Compound & Case & Method & Remark & Result \\
\hline
(0001)-oriented α-Al$_2$O$_3$ with a hydroxylated surface (15.3 bridging OH sites/nm²) & band of the Ru-C stretch of C bonded to O and Ru (mixed with the skeletal bend at C bonded to O and Ru; skeletal bend at Ru bonded to six C and O; one mode per cell) at the reacting site after the step Ru(chd)(CO)3 → Ru(chd)(CO)2* + CO (chd = 1,3-cyclohexadiene), supercell cross-section 1.4 nm² & GGA-PBEsol & the product may have lower forms & d$_{avg}$ of the bonds involved in the stretching mode 1.866 Å \\
hydroxylated m-HfO$_2$($\bar{1}$11) (2.3 terminal OH and 2.3 μ-OH per nm²) & band of the antisymmetric Hf-O stretch of O bonded to two Hf (one mode per cell) at the reacting site before the step (O)2HfCl2* + H2O → (O)2HfCl(OH)* + HCl (earlier: HfCl4 binds at O-H and loses Cl as HCl, then the grafted group loses Cl as HCl to another O-H), supercell cross-section 1.3 nm² & GGA-PBEsol & - & d$_{avg}$ of the bonds involved in the stretching mode 1.920 Å \\
α-cristobalite SiO2(101) with 4.9 single silanols per nm² & band of the C-C stretch of CH3 bonded to C (mixed with the rock of CH3 bonded to C; skeletal bend at C bonded to three C and N; the highest in wavenumber of 3 such; 4 modes per cell) at the reacting site after the step O-H* + Mo(NtBu)2(NMe2)2 → O-Mo(NtBu)2(NMe2)* + HNMe2, 1.6 nm² cell & r²SCAN+rVV10 & the product may have lower forms & d$_{avg}$ of the bonds involved in the stretching mode 1.531 Å; Cartesian harmonic force constant k coupling the two atoms along their bond 16.0 eV/Å²; portion of the band attributable to the stated motion 51 % \\
amorphous InGaZnO$_4$ surface model (OH coverage = 6.9 nm⁻²) & band of the symmetric C-H stretch of CH2 bonded to C and O (3 modes per cell) at the reacting site after the step O-H* + Si(OEt)4 → O-Si(OEt)3* + EtOH, supercell cross-section 1.2 nm² & r²SCAN+rVV10 & one small patch, and a learned potential made the glass; the product may have lower forms & d$_{avg}$ of the bonds involved in the stretching mode 1.096 Å; Cartesian harmonic force constant k coupling the two atoms along their bond 29.0 eV/Å² \\
(0001) surface of β-Si$_3$N$_4$ bearing 6.0 NH$_2$ and 6.0 NH per square nanometer & band of the C-O stretch of CO bonded to Ru (the higher in wavenumber of 2 such; one mode per cell) at the reacting site after the step Ru(dmbd)(CO)3 → Ru(dmbd)(CO)2* + CO (dmbd = 2,3-dimethylbutadiene), supercell cross-section 1.5 nm² & rev-vdW-DF2 & the product may have lower forms & d$_{avg}$ of the bonds involved in the stretching mode 1.169 Å \\
hydrogen-covered 2×1 silicon (001) surface & band of the Ge-B stretch of BH2 bonded to two Ge (the lower in wavenumber of 2 such; one mode per cell) at the reacting site after the step BH3(g) + H* → BH2* + H2(g) (at a surface Ge atom next to Ge), supercell cross-section 2.4 nm² & r²SCAN+rVV10 & the product may have lower forms & d$_{avg}$ of the bonds involved in the stretching mode 2.196 Å; Cartesian harmonic force constant k coupling the two atoms along their bond 3.4 eV/Å² \\
bare Rh(111) & band of the Rh-O stretch of O bonded to C and Rh (one mode per cell) at the reacting site after the step CoCp(CO)2 → Co(C5H5)(CO)* + CO*, 1.0 nm² cell & rev-vdW-DF2 & the product may have lower forms & d$_{avg}$ of the bonds involved in the stretching mode 2.205 Å \\
pristine Ru(0001) slab & band of the C-O stretch of CO bonded to W (the higher in wavenumber of 2 such; one mode per cell) at the reacting site after the step W(CO)6 → W(CO)5* + CO*, supercell cross-section 1.0 nm² & GGA-PBEsol & the product may have lower forms & d$_{avg}$ of the bonds involved in the stretching mode 1.152 Å \\